Calculated properties

r2SCAN meta-GGA run on LiVF3 [P6322] finished: mass density = 3.46 g cm⁻³, energy relative to competing phases = 132 meV per atom, cohesive energy Ec = 4.74 eV/atom
r2SCAN meta-GGA run on Nb2 O5 Sr1 [P2/m, #10] finished: magnetic moment = 0.00 Bohr magnetons per atom
r2SCAN+rVV10 run on (001) Hg1 Mn3 Te4 surface [P-4m2, #115] (remark: may be polar) finished: surface energy γ = 1.05 J/m^2
r2SCAN+U+rVV10 run on Mn1 O5 Rh1 Se1 [Pmma, #51] finished: average volume per atom = 13.1 Å³ per atom
r2SCAN+rVV10 run on Br2 Cd1 Cl3 [P-1, #2] finished: mass density = 3.72 g cm⁻³, energy relative to competing phases = 45 meV per atom, cohesive energy Ec = 2.09 eV/atom
r2SCAN+U run on Fe1 O4 Sb1 [I41md, #109] finished: energy lowering from the most stable collinear to a non-collinear spin structure = 0.0 meV per magnetic atom, energy lowering due to spin noncollinearity with the structure frozen = 0.0 meV per magnetic atom, noncoplanar energy gain ΔE vs. the lowest collinear or coplanar spin arrangement = 0.0 meV per magnetic atom, energy gain of the lowest magnetic state found (collinear or noncollinear) over the trial's own order = 0.0 meV per magnetic atom, net moment per magnetic atom from an unconstrained noncollinear calculation = 0.00 μ_B, μ₀M (noncollinearity allowed) = 0.00 T
r2SCAN+U run on Ge1 Li2 Mn1 O4 [Pmn21, #31] finished: net moment per magnetic atom from an unconstrained noncollinear calculation = 0.00 μ_B
r2SCAN+rVV10 run on Bi1 Fe1 [P-1, #2] finished: average volume per atom = 23.8 Å³ per atom
r2SCAN meta-GGA run on Ba2 Cr1 O6 Ru1 [P-6m2, #187] finished: largest site-resolved magnetic moment = 2.08 μ_B, magnetisation μ0M = 0.00 T
r2SCAN+rVV10 run on ErZrSbO5 [C2/m] finished: mass density = 7.13 g cm⁻³, energy relative to competing phases = 56 meV per atom
r2SCAN+U+rVV10 run on Ni1 O6 Sb1 Sc2 [P63/m, #176] finished: formation energy from the elements = -2.49 eV/atom
r2SCAN meta-GGA run on Mo1 O6 Sc2 [P212121, #19] finished: magnetic moment = 0.00 Bohr magnetons per atom